1. NdCoGe3 (I4mm): r2SCAN meta-GGA interband ε2 averaged over 800–2500 nm 34
2. Y2TaRh4Ge3 (P-4m2): r2SCAN meta-GGA interband ε2 averaged over 800–2500 nm 30
3. orthorhombic Au1 Ge1 Si2 Sr2 (Fmmm, orthorhombic): r2SCAN meta-GGA interband ε2 averaged over 800–2500 nm 15
4. Ta2Rh4Zn3 (C2/m): r2SCAN meta-GGA interband ε2 averaged over 800–2500 nm 30
5. Rh2InSn (I4/mmm): r2SCAN meta-GGA interband ε2 averaged over 800–2500 nm 20
6. Hf2CoZn (P4/mmm): r2SCAN meta-GGA interband ε2 averaged over 800–2500 nm 28
7. tetragonal ordered Hf1.5Zr0.5Cu (P4mm, tetragonal): r2SCAN meta-GGA interband ε2 averaged over 800–2500 nm 40
8. hexagonal Cu1 In1 Zr1 (P-62m, hexagonal): r2SCAN meta-GGA interband ε2 averaged over 800–2500 nm 39